According to PBEsol, trigonal MnNiTe2 (space group P-3m1) has a density of states within about 0.2 eV of the Fermi level of 0.590 states/eV per atom, a mean Fermi velocity of 4.288 10⁵ m/s, a spin polarisation near the Fermi level of 8.36 % and a largest spin moment on one atom of 3.340 μB. According to PBEsol, NiAs-type PtSn (space group P63/mmc) (-1% uniaxial strain along [0001]) has a density of states within about 0.2 eV of the Fermi level of 0.363 states/eV per atom, a mean Fermi velocity of 10.11 10⁵ m/s, an energy relative to the unstrained cell of 1.784 meV/atom and a uniaxial stress, positive in tension of -2.735 GPa. According to PBE, rutile-type RuO2 has a density of states within about 0.2 eV of the Fermi level of 0.560 states/eV per atom. According to SCAN, rhombohedral SnSi9 (space group R3m) (lattice parameters set to GeSi9 values) has a density of states within about 0.2 eV of the Fermi level of 0.060 states/eV per atom. According to PBEsol, tetragonal W4Ag (space group I4/m) has a density of states within about 0.2 eV of the Fermi level of 0.793 states/eV per atom. At the TPSS level, trigonal Hf3Ti3C4 (space group P3m1) (under 16 GPa) shows a density of states within about 0.2 eV of the Fermi level of 0.394 states/eV per atom. At the PBE level, purple plague (AuAl2) (space group Fm-3m) (at 5 GPa) shows a density of states within about 0.2 eV of the Fermi level of 0.296 states/eV per atom and a mean Fermi velocity of 10.95 10⁵ m/s. At the PBE level, orthorhombic MnCoPtNi (space group Pmmm) (ε_biax = +3% in the (001) plane) shows a density of states within about 0.2 eV of the Fermi level of 1.109 states/eV per atom, a mean Fermi velocity of 2.899 10⁵ m/s, a spin polarisation near the Fermi level of -28.91 %, a largest spin moment on one atom of 3.284 μB, an energy relative to the unstrained cell of 11.72 meV/atom and a mean in-plane stress, positive in tension of 5.445 GPa. At the PBEsol level, Ta2N (space group P-3m1) shows a density of states within about 0.2 eV of the Fermi level of 0.374 states/eV per atom and a mean Fermi velocity of 6.566 10⁵ m/s. At the PBE+D3 level, tetragonal LiBe2Ge2 (space group P4/nmm) (remark: doubtful) shows a density of states within about 0.2 eV of the Fermi level of 0.212 states/eV per atom. At the r2SCAN level, Li2AgVO4 (space group P-6m2) (on the lattice of Li2AgNbO4) shows a density of states within about 0.2 eV of the Fermi level of 0.208 states/eV per atom. At the rSCAN level, Ge3Sn (space group Fm-3m) shows a density of states within about 0.2 eV of the Fermi level of 0.568 states/eV per atom and a mean Fermi velocity of 11.40 10⁵ m/s. According to r2SCAN, orthorhombic Al2TeS (space group Fmmm) (under 3 GPa) has a density of states within about 0.2 eV of the Fermi level of 0.111 states/eV per atom. According to PBE+D3(BJ), trigonal TaNbS3Se (space group P3m1) (biaxially strained by +1.6% in the (0001) plane, cell otherwise fixed) has a density of states within about 0.2 eV of the Fermi level of 0.859 states/eV per atom, an energy relative to the unstrained cell of 6.723 meV/atom and a mean in-plane stress, positive in tension of 3.620 GPa. At the PBEsol level, WNi2Al (space group Fm-3m) shows a density of states within about 0.2 eV of the Fermi level of 0.643 states/eV per atom, a mean Fermi velocity of 4.054 10⁵ m/s, a shear modulus (Hill average) of 53.76 GPa, a Young's modulus (Hill average) of 149.7 GPa, an elastic constant C11 of 251.7 GPa and an elastic constant C12 of 220.9 GPa. At the WC level, tetragonal RuMg (space group P4/mmm) shows a density of states within about 0.2 eV of the Fermi level of 1.395 states/eV per atom and a mean Fermi velocity of 3.667 10⁵ m/s. At the PBE level, NbWS4 (space group P-6m2) (+1.5% biaxial strain in the (0001) plane) shows a density of states within about 0.2 eV of the Fermi level of 0.442 states/eV per atom. At the PBE level, hexagonal Cs2Mn3N2Se (space group P6/mmm) (remark: not the ground state) shows a density of states within about 0.2 eV of the Fermi level of 0.472 states/eV per atom and a spin polarisation near the Fermi level of -47.26 %. At the r2SCAN level, ZrTiVN3 (space group P3m1) (-0.8% uniaxial strain along [1-100]) shows a density of states within about 0.2 eV of the Fermi level of 0.494 states/eV per atom, an energy relative to the unstrained cell of 0.800 meV/atom and a uniaxial stress, positive in tension of -3.073 GPa. At the PBEsol level, rhombohedral CuZnO2 (space group R-3m) (under 12 GPa) (remark: doubtful) shows a density of states within about 0.2 eV of the Fermi level of 0.556 states/eV per atom and a largest spin moment on one atom of 0.575 μB. At the PBE level, orthorhombic MnCo2Ni (space group Pmma) (uniaxially strained by +2% along [010], zero transverse strain) shows a density of states within about 0.2 eV of the Fermi level of 1.555 states/eV per atom, a spin polarisation near the Fermi level of -1.75 %, a largest spin moment on one atom of 2.666 μB, an energy relative to the unstrained cell of 2.147 meV/atom and a uniaxial stress, positive in tension of 3.586 GPa. According to MS2, tetragonal Ba2VNbO6 (space group P4/mmm) (uniaxially strained by +1.5% along [001], zero transverse strain) (remark: doubtful: the differences between the cells may be largely numerical noise or rounding) has a density of states within about 0.2 eV of the Fermi level of 0.228 states/eV per atom. According to PBE+D3(BJ), CuSn2ZnO4 (space group P4mm) (at 0.5 GPa) has a density of states within about 0.2 eV of the Fermi level of 0.231 states/eV per atom. At the r2SCAN level, hexagonal Au3In (space group P-6m2) shows a density of states within about 0.2 eV of the Fermi level of 0.242 states/eV per atom. At the PBE level, cubic PbSrHfNbO6 (space group F-43m) (ε_biax = -1.5% in the (001) plane) shows a density of states within about 0.2 eV of the Fermi level of 0.331 states/eV per atom. At the LDA+SOC level, TaMoSe4 (space group P-6m2) (-2.25% biaxial strain in the (0001) plane) shows a density of states within about 0.2 eV of the Fermi level of 0.422 states/eV per atom. At the revPBE level, rhombohedral Hg2SbCl (space group R3m) shows a density of states within about 0.2 eV of the Fermi level of 0.185 states/eV per atom and a mean Fermi velocity of 3.194 10⁵ m/s. According to vdW-DF, hexagonal AuZn (space group P63/mmc) has a density of states within about 0.2 eV of the Fermi level of 0.237 states/eV per atom. According to r2SCAN, tetragonal TaNbC2 (space group P4/mmm) (under 10 GPa) has a density of states within about 0.2 eV of the Fermi level of 0.313 states/eV per atom and a mean Fermi velocity of 9.184 10⁵ m/s. According to r2SCAN, a sheet of SnSeTe (lattice parameters set to WSeTe values) (remark: doubtful) has a density of states within about 0.2 eV of the Fermi level of 0.576 states/eV per atom. According to LDA+SOC, trigonal TaWS3Se (space group P3m1) has a density of states within about 0.2 eV of the Fermi level of 0.398 states/eV per atom. According to r²SCAN+rVV10, tetragonal CdSnS2 (space group P4mm) (remark: doubtful) has a density of states within about 0.2 eV of the Fermi level of 0.061 states/eV per atom.